tetragonal Mg-Ti-Sn compound MgTi2Sn (P4/mmm, tetragonal) / LDA / lowest q = 0 optical phonon frequency ν_opt (minus sign if imaginary): 173.6 cm^-1
tetragonal indium aluminum nitride InAl2N3 (I-4m2, tetragonal), +3% uniaxial strain along [110] / r2SCAN (remark: without LO-TO splitting) / highest-frequency Γ mode without LO–TO splitting: 723 cm^-1
monoclinic yttrium indium selenide YInSe3 (P21/m, monoclinic) / r2SCAN / harmonic mean of the directional hole effective masses: 0.524 m_0 / VRH shear modulus G: 10.84 GPa / aggregate Young's modulus Y (VRH): 28.48 GPa / Poisson's ratio (Voigt–Reuss–Hill average): 0.313 / longitudinal wave velocity of the polycrystalline aggregate: 2.909 km/s
3R-AgGaO2 / MACE-MPA-0 (machine-learned potential) / heat of formation: -1.37 eV atom⁻¹
orthorhombic lanthanum aluminum sulfide LaAlS2 (Pmn21, orthorhombic) / mBJ (remark: doubtful) / harmonic mean of the directional hole effective masses: 0.683 m_0
trigonal magnesium beryllium phosphide MgBe2P2 (P-3m1, trigonal) / r2SCAN (remark: without LO-TO splitting) / highest-frequency Γ mode without LO–TO splitting: 531 cm^-1
tetragonal Al4P2BiSb (P-4m2, tetragonal) / HSE06 / effective mass of electrons: 0.25 m_0
monoclinic magnesium silver indium silicide MgAgInSi (Cm, monoclinic) / HSE06 / D(E) averaged from about 0.2 eV below to about 0.2 eV above EF: 0.273 states/eV per atom / mean Fermi velocity ⟨vF⟩: 6.099 10⁵ m/s
hexagonal zirconium silicide Zr3Si5 (P-62m, hexagonal) / MS0 / cell volume per atom: 16.7 A^3/atom
cubic Co-Al compound Co3Al (Fm-3m, cubic) / PBEsol+SOC / net magnetization: 1.01 Bohr magnetons per atom
tetragonal gallium telluride Ga2Te3 (I41md, tetragonal) / rev-vdW-DF2 / cell volume per atom: 35.8 A^3/atom
orthorhombic Mg-La-In compound Mg2La3In (Cmmm, orthorhombic) / PBEsol / cell volume per atom: 29.7 A^3/atom
ScInN2 (I41/amd), +1.5% biaxial strain in the (001) plane, other dimensions held / revTPSS / calculated Eg: 1.40 eV
Ba2ScO3F (P4/nmm), -2.4% uniaxial strain along [001] / PBEsol / calculated Eg: 3.75 eV
trigonal Cu-Au-Bi-In compound CuAu2BiIn (P3m1, trigonal) / SevenNet-0 (machine-learned potential) / lowest q = 0 optical phonon frequency ν_opt (minus sign if imaginary): 22.82 cm^-1
H4SnNBr3 (R3) / GAM / effective mass of electrons: 0.83 m_0